First-principles data

DFT (PBEsol) run on NiPtFeMn (Pmmm), P = 4.5 GPa finished: volume per atom = 12.1 Å3/atom